Computed values

At the PBEsol (partly with r²SCAN force constants) + T-matrix and Boltzmann transport level, Sb on Zn's site in ZnInGaO4 (R3m) (ordered model, charge +3, no free-carrier scattering, 1e20 defects/cm³) (remark: the same calculation in r2SCAN missed its lab check on dopants that give free carriers; the defect's scattering is probably a little low; the real, disordered material conducts heat much less well) shows a mean phonon scattering rate at 0.5 THz due solely to defect-induced IFC changes of 0.047 ns⁻¹ and a mean phonon scattering rate at 1 THz due solely to defect-induced IFC changes of 1.0 ns⁻¹.
According to PBEsol (partly with r²SCAN force constants) + T-matrix and Boltzmann transport, Pd at the C position in 4H-SiC (4H structure, h site of the C sublattice, 1 × 10^20 charge-neutral defects per cm³) (remark: the same calculation in r2SCAN missed its lab check; from a small supercell, whose images affect the defect strongly) has a mean phonon scattering rate at 2 THz due solely to defect-induced IFC changes of 0.53 ns⁻¹, a mean phonon scattering rate at 3 THz due solely to defect-induced IFC changes of 3.4 ns⁻¹, a mean phonon scattering rate at 4 THz due solely to defect-induced IFC changes of 17 ns⁻¹, a mean phonon scattering rate at 6 THz due solely to defect-induced IFC changes of 180 ns⁻¹, a mean phonon scattering rate at 8 THz due solely to defect-induced IFC changes of 150 ns⁻¹ and a mean phonon scattering rate at 12 THz due solely to defect-induced IFC changes of 110 ns⁻¹.